Simulation summary

Within r²SCAN+rVV10, a free-standing (101) slab of polar orthorhombic (Pca21) Hf<sub>0.5</sub>Zr<sub>0.5</sub>O<sub>2</sub> with 8 cation layers (polar axis c, Hf and Zr in alternate planes, with 1 × (O replaced by N on the positive face and H⁺ added on the negative face) per 37 Å² cell) (remark: not checked against measurements; sensitive to the arrangement of H; the k-mesh can miss a band edge) is found to have an ionisation energy of the positively polarised face of 6.13 eV, an IP (P⁻ surface) of 5.75 eV, an electron affinity E<sub>vac</sub> − E<sub>C</sub> on the side with positive bound polarization charge of 2.11 eV, an electron affinity of the negative polar surface of 1.73 eV and a calculated energy band gap (counting any surface states) of 4.03 eV.
a free-standing (011) slab of polar orthorhombic (Pca21) ZrO<sub>2</sub> with 4 cation layers (polar axis c, with 1 × (F⁻ added on the positive face and O replaced by F on the negative face) per 38 Å² cell) was studied in r²SCAN+rVV10 (remark: not checked against measurements; the k-mesh can miss a band edge), where its ionisation energy of the positively polarised face equals 8.27 eV, its IP (P⁻ surface) equals 6.47 eV, its electron affinity E<sub>vac</sub> − E<sub>C</sub> on the side with positive bound polarization charge equals 4.14 eV, its electron affinity of the negative polar surface equals 2.34 eV and its calculated energy band gap (counting any surface states) equals 4.13 eV.
Within one-shot HSE06 on r²SCAN+rVV10 orbitals and geometries, free-standing HfO<sub>2</sub>(111) (cubic P-43m parent phase, thickness of 5 cation layers) (with 2 H2O taken up on each face per 44 Å² cell) (remark: not checked against measurements; the film left that phase as it relaxed, and what it became depends on the search; sensitive to the arrangement of H; the k-mesh can miss a band edge) is found to have an ionisation potential referenced to the higher of the two faces' vacuum levels of 7.72 eV, an E<sub>vac</sub> − E<sub>VBM</sub> at the surface with the lower E<sub>vac</sub> of 6.56 eV, an electron affinity E<sub>ea</sub> of the termination with the higher vacuum energy of 2.60 eV, a lower-vacuum-level-side electron affinity of 1.44 eV and a calculated energy band gap (counting any surface states) of 5.12 eV.